Computed values

We ran rev-vdW-DF2 on atomic Cl on PtSi(011), Si termination, axis convention b < a < c, precovered by 10.1 Pt per nm² (slab cell with a surface area of 1.58 nm²) (remark: the surface itself rearranges; an adsorbed state may be short-lived) and found that its Bader net charge Q_ads is -0.38 e, its adsorbate-induced work function change is 0.06 eV and its harmonic ν_max of the adsorbate is 211 cm^-1.